First-principles data

Compound & Symmetry & Case & Functional & Remark & Result \\
\hline
NbTiSn2O6 & P4/mmm & - & SevenNet-l3i5 (machine-learned potential) & - & atomic volume 13 Å³/atom \\
ScGaN2 & R3m & on the lattice of InGaN2 & MACE-MPA-0 (machine-learned potential) & - & lowest Γ-point phonon frequency excluding acoustic modes (imaginary reported as negative) 102.7 cm-1 \\
FeLiNa2F6 & P-3m1 & - & DFT-r2SCAN & doubtful: it includes the strain energy of another functional's geometry & formation energy per atom -2.8 eV atom⁻¹ \\
AlGaScN3 & P3m1 & applied [1-100]–[11-20] shear of +3.6% & DFT (LDA) & - & electron band mass 0.44 m0 \\